Computed values

Al(001) on top of paratellurite-type TeO₂(101) | r2SCAN+rVV10 with HSE06 band edges (remark: the interface didn't stay intact) | barrier height Φ_Bn: 2.31 eV
β-Al₀.₇₅In₀.₅Ga₀.₇₅O₃/β-Al₀.₅In₀.₂₅Ga₁.₂₅O₃ (substrate: β-Ga₂O₃(001)) | a dielectric-dependent hybrid with spin–orbit coupling (remark: this method failed a lab check: barrier for holes) | valence band offset of β-Al₀.₇₅In₀.₅Ga₀.₇₅O₃ with respect to β-Al₀.₅In₀.₂₅Ga₁.₂₅O₃: 0.052 eV
zinc-blende BeTe(100)/tetragonal Ga₂AsP(001) [zincblende (100)] heterostructure, lattice match 4 | r2SCAN+rVV10 with dielectric-dependent hybrid r2SCAN band edges (remark: not checked against measurements) | valence band offset of BeTe with respect to Ga₂AsP: 0.21 eV | conduction band offset of BeTe with respect to Ga₂AsP: 1.09 eV
interface between crystalline NbW and a-HfO₂ | DFT (r2SCAN) (remark: a learned potential made the glass) | work function of the separated electrode: 4.577 eV | unrelaxed interfacial separation energy per unit area: 2.904 J/m²
interface between crystalline AuPt and a-ZrO₂, with 2 O/nm² at the interface | DFT (r2SCAN) (remark: a learned potential made the glass) | work function of the separated electrode: 6.272 eV | unrelaxed interfacial separation energy per unit area: 1.832 J/m²
a-P₂Si₂O₉ gate dielectric on 4H-SiC | dielectric-dependent PBE0 (remark: a learned potential made the glass) | calculated band-gap energy of the gate insulator: 9.201 eV
P-62m Pd2Si(10-10) on Pmmn CrSBr(001) | r2SCAN+rVV10 (remark: this method failed a lab check: work of separation) | W_sep: 0.51 J/m²
orthorhombic Rb₂S₅(001) on a tetragonal SnO₂(110) substrate | r2SCAN+rVV10 | W_sep: 0.85 J/m² | closest atomic contact across the interface: 2.55 Å | interface dipole: -2.90 eV